Calculated properties

compound, symmetry, case, functional, remark, result
W, Pm-3n, Ir migration by the interstitial mechanism, r2SCAN, this method missed its lab check, "maximum saddle-point energy along the path, referenced to the guest atom on a substitutional site 8.05 eV"
clean Si0.25Ge0.75(001)-2×1, -, "gain peak (mostly the Si-H stretch of SiH bonded to two Ge and Si) in the infrared difference spectrum (after less before, reacting groups only, field normal to the surface, 20 cm-1 line width) of the step Si2H6(g) → Si2H5* + H* (at the two atoms of one dimer (bare Si and bare Si)), 2.5 nm² cell", r2SCAN+rVV10, not checked against measurements; the product may have lower forms, "gain in integrated IR intensity per cell, taken as that of one line of matching height 11 km/mol"
4H-silicon carbide, P6_3mc, "C-F pair (C_i–F_i), 4H polytype, charge -3, atom: Si with 5 C at 1.82 to 1.98 Å, 2.0 Å from the defect", PBEsol ΔSCF on r2SCAN geometries, such values missed their lab check; the frozen core may make Si's shifts 10 to 20% too large, Si 2p XPS chemical shift vs. the equivalent site in the defect-free crystal -1.38 eV; ΔE_B(Si 2p) relative to the perfect-crystal Si site average -1.36 eV
monoclinic zirconium dioxide, P2_1/c, "Zr-site Au (AuZr), net magnetization 1 μB (q = -4), 0 μB (q = -5)", HISS, it has rearranged away from the named sites; one charge is never the lowest (negative U); an unsure charge correction; the host also self-traps holes; such values missed their lab check, vertical emission energy for recombination of a valence band hole with the defect in charge state -5 3.51 eV
IrCl(CO)3* → Ir(CO)3* + Cl* on Ir(111) precovered with 21.3 B/nm², -, surface cell area 1.03 nm², harmonic transition-state theory on RPBE//rev-vdW-DF2, "the surface itself rearranges; an adsorbed state may be short-lived; the layer rearranges into a higher form than its reference, and a lower one may exist; the search may have missed a lower arrangement of the layer; no saddle, as the path falls straight to the products; may be too fast, as any rise to the separated fragments isn't counted", "log10(k_1/s⁻¹), forward step, T = 200 °C 13.0; log10(k_1/s⁻¹), forward step, T = 300 °C 13.1; log10(k_1/s⁻¹), forward step, T = 400 °C 13.1"
α-cristobalite SiO2(101) slab bearing 4.9 single silanols (≡Si-OH) per square nanometer of surface, -, "loss peak (mostly the O-H stretch of weakly hydrogen-bonded OH bonded to Hf) in the infrared difference spectrum (after less before, reacting groups only, field normal to the surface, 20 cm-1 line width) of the step O-Hf(C5H5)(OH)2* + H2O → O-Hf(OH)3* + CpH (earlier: HfCp(NMe2)3 binds at O-H and loses NMe2 as HNMe2, then H2O replaces the grafted group's NMe2 with OH, releasing HNMe2 (twice)), cell area 1.6 nm²", r2SCAN+rVV10, such values missed their lab check in r2SCAN+rVV10; the product may have lower forms, ν̃_harm 3707 cm-1
rocksalt magnesia, -, "N-N pair (NO–NO), charge +2, spin 1, about D2h symmetry, nucleus: O with 6 Mg at 2.09 to 2.17 Å, 2.72 Å from the atom with the most spin, mean of 4 alike", r2SCAN on HSE06 geometries, in a test radical the isotropic part was over 25% off the all-electron value, ¹⁷O Fermi contact term 0.74 MHz; ¹⁷O anisotropic HFCC A_aniso (A∥ = A_iso + 2A_aniso) -1.56 MHz
amorphous GaZnO_x (Ga/Zn = 2/1), -, metal with a share of the trapped electrons at an O vacancy holding one H (charge -1; with two electrons trapped on metals), LAK ΔSCF on r2SCAN geometries, not checked against measurements; a learned potential made the glass; some sites may ionize in a larger cell; some sites include a lasting rearrangement of the glass, 1σ spread of the Ga 2p core-level binding-energy shift over 40 sites where that atom is Ga 0.25 eV; 1σ spread of the Zn 2p core-level binding-energy shift over 11 sites where that atom is Zn 0.34 eV